Computed values

At the r2SCAN level, Ba3GaSn2O9 in P-3m1 shows a volume dependence of the magnetic moment, ∂ln m/∂ln V of 0.29 and a bulk modulus (K) of 151 GPa.

According to r2SCAN, TiCoNiRh in Pmmm has a volume dependence of the magnetic moment, ∂ln m/∂ln V of 1.40 and a bulk modulus (K) of 203 GPa.